First-principles data

| Compound | Symmetry | Method | Atomic volume [Å³ per atom] |
|---|---|---|---|
| Sn3Ge2As2Te5 | P3m1 | rev-vdW-DF2 | 28.8 |
| triclinic CaMgP₂Se₆ | P1̄ | r2SCAN+rVV10 | 23.7 |